DFT results

At the r²SCAN ΔSCF on r²SCAN+rVV10 geometries level, a C atom (bonded to 3 H and Pt; C-Pt 2.06 Å; one of 2 alike) of intact adsorbed Pt(MeCp)Me3 on bare GaAs(110) (coverage 0.74 per nm²) (remark: not checked against measurements; partly dissociated, with a bond stretched by over 18%; a charge-transfer final state, so the main line may lie higher) shows a core-level C 1s binding-energy shift (relative to C bonded to 3 H and Pt in gaseous Pt(MeCp)Me3) of -0.85 eV and a final-state (screening) part of the C 1s shift (relative to C bonded to 3 H and Pt in gaseous Pt(MeCp)Me3) of -1.56 eV.

According to PBEsol ΔSCF on r²SCAN+rVV10 geometries, a C atom (bonded to 3 H and C; one of 3 alike) of intact adsorbed Y(EtCp)3 on α-cristobalite SiO2(101) with 4.9 single silanols per nm² (coverage 0.61 per nm²) (remark: not checked against measurements) has a core-level C 1s binding-energy shift (relative to C bonded to 3 H and C in gaseous Y(EtCp)3, a mean over 3 such atoms) of -0.40 eV.

At the HSE06 ΔSCF on r²SCAN+rVV10 geometries level, a C atom (in C8H13Pt; bonded to 3 H and Pt; C-Pt 2.06 Å) of reacted Pt(MeCp)Me3 (split into C8H13Pt (on Ge and Si) and CH3 (on Si)) on p(2×2) asymmetric-dimer phase of clean Si0.5Ge0.5(100) (coverage 0.82 per nm²) (remark: not checked against measurements; one random arrangement of the alloy; other products may be lower) shows a core-level C 1s binding-energy shift (relative to C bonded to 3 H and Pt in gaseous Pt(MeCp)Me3) of -0.18 eV.

According to r²SCAN ΔSCF on r²SCAN+rVV10 geometries, a C atom (in C5H9O2; bonded to 3 H and C; one of 2 alike) of reacted acetylacetone (enol) (turned into C5H9O2 (with H from the slab, on Si)) on Si(100)-(2×1), with one H on each dimer atom (coverage 0.85 per nm²) (remark: not checked against measurements; other products may be lower) has a core-level C 1s binding-energy shift (relative to C bonded to 3 H and C in gaseous Hacac, a mean over 2 such atoms) of -1.82 eV, an initial-state part of the C 1s shift (relative to C bonded to 3 H and C in gaseous Hacac, a mean over 2 such atoms) of -0.30 eV and a final-state (screening) part of the C 1s shift (relative to C bonded to 3 H and C in gaseous Hacac, a mean over 2 such atoms) of -1.52 eV.